- β-NiAl: r2SCAN average Bader volume of Ni 17.7 Å3, average Bader volume of Al 5.8 Å3
- LiYbAlCl6 in P-31c: r2SCAN average Bader volume of Li 3.5 Å3, average Bader volume of Yb 16.8 Å3, average Bader volume of Al 4.3 Å3, average Bader volume of Cl 29.4 Å3
- Sc2MnInC in P4/mmm: r2SCAN average Bader volume of Sc 11.2 Å3, average Bader volume of Mn 15.3 Å3, average Bader volume of In 31.6 Å3, average Bader volume of C 15.1 Å3
- Ta6NbW in Cmmm: r2SCAN average Bader volume of Ta 17.4 Å3, average Bader volume of Nb 16.5 Å3, average Bader volume of W 20.8 Å3
- LaPdAgSn2 in I-4m2: r2SCAN average Bader volume of La 24.7 Å3, average Bader volume of Pd 22.8 Å3, average Bader volume of Ag 21.4 Å3, average Bader volume of Sn 25.1 Å3
- ScNi3Al2 in P6/mmm: r2SCAN average Bader volume of Sc 11.7 Å3, average Bader volume of Ni 19.0 Å3, average Bader volume of Al 7.1 Å3
- TiTe in P-6m2: r2SCAN average Bader volume of Ti 12.8 Å3, average Bader volume of Te 29.7 Å3
- K3LaSc2Te6 in C2/m: r2SCAN+rVV10 average Bader volume of K 22.4 Å3, average Bader volume of La 23.3 Å3, average Bader volume of Sc 12.3 Å3, average Bader volume of Te 49.2 Å3
- Ag7VF12 in R-3: r2SCAN average Bader volume of Ag 18.8 Å3, average Bader volume of V 6.1 Å3, average Bader volume of F 13.6 Å3
- Rh4Cu3 in I4/mmm: r2SCAN average Bader volume of Rh 14.2 Å3, average Bader volume of Cu 11.1 Å3
- Mg2AuBi in P4/mmm: r2SCAN average Bader volume of Mg 7.0 Å3, average Bader volume of Au 35.0 Å3, average Bader volume of Bi 39.3 Å3
- BaCu2Sb2Se6 in P-1: r2SCAN+rVV10 average Bader volume of Ba 28.9 Å3, average Bader volume of Cu 17.5 Å3, average Bader volume of Sb 22.2 Å3, average Bader volume of Se 34.2 Å3
- Tm2Fe17C3 in R-3m: r2SCAN average Bader volume of Tm 14.4 Å3, average Bader volume of Fe 12.4 Å3, average Bader volume of C 10.6 Å3
- Sr2Pt3AuSi4 in P-4m2: r2SCAN average Bader volume of Sr 16.8 Å3, average Bader volume of Pt 25.0 Å3, average Bader volume of Au 22.5 Å3, average Bader volume of Si 13.9 Å3
- RbYCu2Sb2 in P-3m1: r2SCAN+rVV10 average Bader volume of Rb 29.6 Å3, average Bader volume of Y 15.8 Å3, average Bader volume of Cu 19.2 Å3, average Bader volume of Sb 36.6 Å3
- LaSc3Ag2 in P4/mmm: r2SCAN average Bader volume of La 35.1 Å3, average Bader volume of Sc 15.5 Å3, average Bader volume of Ag 29.6 Å3
- Hf3Zn3C in Fd-3m: r2SCAN average Bader volume of Hf 14.7 Å3, average Bader volume of Zn 17.0 Å3, average Bader volume of C 14.1 Å3
- CaCo2AsN in Cmcm: r2SCAN average Bader volume of Ca 11.8 Å3, average Bader volume of Co 12.0 Å3, average Bader volume of As 19.0 Å3, average Bader volume of N 13.2 Å3
- MnCuAu2 in I4/mmm: r2SCAN average Bader volume of Mn 10.8 Å3, average Bader volume of Cu 11.8 Å3, average Bader volume of Au 19.7 Å3
- KCuBr2 in Cmcm: r2SCAN+rVV10 average Bader volume of K 21.1 Å3, average Bader volume of Cu 16.0 Å3, average Bader volume of Br 36.2 Å3
- SrPt2O4 in P-1: r2SCAN average Bader volume of Sr 16.5 Å3, average Bader volume of Pt 15.2 Å3, average Bader volume of O 11.6 Å3
- Ti4InGe7 in I-4m2: r2SCAN average Bader volume of Ti 11.0 Å3, average Bader volume of In 18.2 Å3, average Bader volume of Ge 19.5 Å3
- Ca3Pd2 in R-3: r2SCAN average Bader volume of Ca 16.6 Å3, average Bader volume of Pd 39.8 Å3
- LaPd3P in Aea2: r2SCAN average Bader volume of La 20.8 Å3, average Bader volume of Pd 19.3 Å3, average Bader volume of P 14.9 Å3